First-principles data

rev-vdW-DF2 run on Al-terminated γ-TiAl(110) bearing a CH3CH(CH2)CH3 adlayer, 1.37 nm² cell (remark: not checked against measurements; the surface itself rearranges; at best metastable in rev-vdW-DF2; may be far too high, as forms that rebuild the surface were set aside) finished: mean energy of formation per adsorbate from CH4(g) and H2(g) at 6.6 per nm² = 3.45 eV
optB88-vdW//rev-vdW-DF2 run on an adlayer of NH on Ir(211), 1.09 nm² cell finished: mean energy of formation per adsorbate from NH3(g) and H2(g) at 14.6 per nm² = 0.69 eV, mean energy of formation per adsorbate from NH3(g) and H2(g) at 16.4 per nm² = 0.81 eV